At the HISS level, an In vacancy near the interface of HfO2 on In-terminated InAs(001) (1.0 Å into the InAs from interface 2, the lower cation-terminated (001) face of InAs against HfO2, at a site bonded to 2 As + 2 O) (remark: one site in one model; one charge is only metastable; includes a wider rearrangement of the stack; the same calculation in HSE06 missed its lab check) shows an energy of the -2/-3 transition level relative to the valence-band edge of InAs of 0.82 eV.